Simulation summary

Compound  Space group  Case  Functional  Remark  Result
KLaSn2O6  Amm2  +1% biaxial strain in the (010) plane  PBE  doubtful  directionally averaged hole effective mass (harmonic mean) 1.880 m_e
ordered InP0.5As0.5  #115  [001] axis strained by +4.5%, remaining dimensions unchanged  PET-OMAD-S (machine-learned potential)  -  lowest optical phonon frequency at Γ (imaginary shown as negative) 61.97 cm⁻¹
Cu2PF  P-4m2  -  revPBE  -  lowest optical phonon frequency at Γ (imaginary shown as negative) -25.58 cm⁻¹
MnFe2Ni3  Pmmm  -  MEAM (force field)  -  cell volume per atom 12 Å³/atom
AsTe  #225  biaxially strained by -0.5% in the (001) plane  PBEsol  -  lowest optical phonon frequency at Γ (imaginary shown as negative) 153.6 cm⁻¹
HfFeSe  #216  ε_[111] = -1.2%, uniaxial  PBE  -  density of states at the Fermi level 0.141 states/eV per atom; E(ε) − E(0) 1.169 meV atom⁻¹; σ_uniaxial (tensile > 0) -2.028 GPa
MoSiC2  #160  -  PBE  -  mean density of states in a window of roughly ±0.4 eV centred on E_F 0.489 states/eV per atom
VW3Ge4Si4  #44  under 7.5 GPa pressure  PBE  -  lattice constant a 4.564 angstrom; lattice constant b 9.130 angstrom; cell length c 7.987 angstrom; crystallographic density D_x 10.03 g/cm³; average distance from each atom to its closest neighbor 2.602 angstrom; shortest bond length from W to its first coordination sphere 2.610 angstrom
PtNiGeSi  #31  ε_[010] = -3%, uniaxial  PBEsol  -  lattice constant a 3.572 angstrom; lattice constant b 5.344 angstrom; cell length c 5.869 angstrom; crystallographic density D_x 10.51 g/cm³; average distance from each atom to its closest neighbor 2.401 angstrom; shortest bond length from Ni to its first coordination sphere 2.390 angstrom
K2Zn3P2I2  Ima2  -  PBE0@PBE  -  calculated bandgap 3.8 eV
Zr4CN3  #221  -  PBEsol  -  mean density of states in a window of roughly ±0.2 eV centred on E_F 0.298 states/eV per atom
Ba2AgSb  #225  +3% (001) biaxial strain, out-of-plane dimension fixed  optB88-vdW  -  lowest optical phonon frequency at Γ (imaginary shown as negative) 55.90 cm⁻¹